First-principles data

HSE gives a Se substitutional on O (Se_O) in monoclinic hafnium(IV) oxide (at the O site with 4 Hf neighbors (average distance 2.20 Å), spin moment 0 μB in the +6 charge state and 1 μB in the +5 charge state, with the +6 charge state in a metastable structure) (remark: it has rearranged away from the named sites; one charge is never the lowest (negative U); an unsure charge correction; such energies were too low in their lab check) a vertical emission energy if radiative (electron capture at charge +6) of 1.95 eV.